According to r²SCAN, NbAl (space group Cmmm) has a mean density of states in a window of roughly ±0.2 eV centred on EF of 0.434 states/eV per atom, a Fermi velocity averaged over the Fermi surface of 5.599 10⁵ m/s, a direction-averaged ωp of 5.509 eV and a ρ × λ (directional average) of 11.95 10⁻¹⁶ Ω m². At the r²SCAN level, ZrCo2As2 (space group I4/mmm) (keeping the ZrCo2P2 lattice) shows a mean density of states in a window of roughly ±0.2 eV centred on EF of 0.312 states/eV per atom, a spin polarisation in the vicinity of the Fermi level of -13.96 % and a maximum local spin moment of 0.670 Bohr magnetons. At the r2SCAN+SOC level, Zn3GeN (space group Pm-3m) shows a mean density of states in a window of roughly ±0.2 eV centred on EF of 0.418 states/eV per atom. According to optB88-vdW, Rh (space group P6_3/mmc) ((0001)-plane biaxial strain: +2%) has a mean density of states in a window of roughly ±0.2 eV centred on EF of 1.539 states/eV per atom and a Fermi velocity averaged over the Fermi surface of 3.971 10⁵ m/s. According to AM05, CaNiZn (space group Imma) has a mean density of states in a window of roughly ±0.2 eV centred on EF of 0.639 states/eV per atom. At the OFR2 level, Ti2SSeTe2 (space group P3m1) ((0001)-plane biaxial strain: -3.6%) shows a mean density of states in a window of roughly ±0.2 eV centred on EF of 0.452 states/eV per atom. At the WC level, TaNi2Si2 (space group I4/mmm) (on the lattice of HfNi2Si2) shows a mean density of states in a window of roughly ±0.2 eV centred on EF of 0.465 states/eV per atom. According to r²SCAN, V2AlC (space group R-3m) has a mean density of states in a window of roughly ±0.2 eV centred on EF of 0.859 states/eV per atom, a Fermi velocity averaged over the Fermi surface of 2.480 10⁵ m/s, a direction-averaged ωp of 3.950 eV, an intraband plasma energy for polarisation parallel to the basal plane of 3.987 eV, an intraband plasma energy for polarisation parallel to the c axis of 3.876 eV and a ρ × λ (directional average) of 9.553 10⁻¹⁶ Ω m². According to HSE, CuSn (space group P6/mmm) has a mean density of states in a window of roughly ±0.2 eV centred on EF of 0.336 states/eV per atom. According to WC, W2P3 (space group P-6m2) has a mean density of states in a window of roughly ±0.2 eV centred on EF of 0.246 states/eV per atom. According to HSE06+D3(BJ), CuGaSTe (space group P-3m1) has a mean density of states in a window of roughly ±0.2 eV centred on EF of 0.544 states/eV per atom. At the N12 level, YB2 (space group C2/m) (keeping the YC2 lattice) shows a mean density of states in a window of roughly ±0.2 eV centred on EF of 0.343 states/eV per atom. According to HISS, ScZn5 (space group F-43m) has a mean density of states in a window of roughly ±0.2 eV centred on EF of 0.321 states/eV per atom, a C11 of 76.78 GPa, a C12 of 83.96 GPa and a C44 of 51.81 GPa. According to r²SCAN, TiTaCSi (space group Pmm2) (keeping the TiVCSi lattice) has a mean density of states in a window of roughly ±0.2 eV centred on EF of 0.550 states/eV per atom. According to r²SCAN, Zr2Ru (space group I4/mmm) has a mean density of states in a window of roughly ±0.2 eV centred on EF of 0.890 states/eV per atom, a Fermi velocity averaged over the Fermi surface of 3.658 10⁵ m/s, a direction-averaged ωp of 4.532 eV, an intraband plasma energy for polarisation parallel to the basal plane of 5.104 eV, an intraband plasma energy for polarisation parallel to the c axis of 3.082 eV and a ρ × λ (directional average) of 10.33 10⁻¹⁶ Ω m². At the optB86b-vdW level, TaNb3AsBi3 (space group Pmm2) (-2.4% uniaxial strain along [010]) shows a mean density of states in a window of roughly ±0.2 eV centred on EF of 0.305 states/eV per atom. At the optB86b-vdW level, Mo4Rh3Pt (space group Cmm2) shows a mean density of states in a window of roughly ±0.2 eV centred on EF of 0.642 states/eV per atom. At the r2SCAN+SOC level, LiZn2GaMg (space group I-4m2) shows a mean density of states in a window of roughly ±0.2 eV centred on EF of 0.444 states/eV per atom. At the r2SCAN+SOC level, IrZnIn2 (space group P6_3/mmc) shows a mean density of states in a window of roughly ±0.2 eV centred on EF of 0.223 states/eV per atom. According to r²SCAN, MnPb (space group P2_13) has a mean density of states in a window of roughly ±0.2 eV centred on EF of 0.500 states/eV per atom, a spin polarisation in the vicinity of the Fermi level of -37.94 % and a maximum local spin moment of 4.218 Bohr magnetons. At the r²SCAN level, NbW4Mo (space group C2/m) (pressure: 6 GPa) shows a mean density of states in a window of roughly ±0.2 eV centred on EF of 0.372 states/eV per atom. According to TM, Ca3GaO (space group Pm-3m) ((001)-plane biaxial strain: +0.8%) has a mean density of states in a window of roughly ±0.2 eV centred on EF of 0.685 states/eV per atom. At the r2SCAN+rVV10 level, Pt4AuCuSn2 (space group Amm2) shows a mean density of states in a window of roughly ±0.2 eV centred on EF of 0.335 states/eV per atom. According to r2SCAN+SOC, Ta3In (space group Pm-3n) has a mean density of states in a window of roughly ±0.2 eV centred on EF of 1.401 states/eV per atom and an energy relative to the P4/mmm phase of 76.58 meV per atom.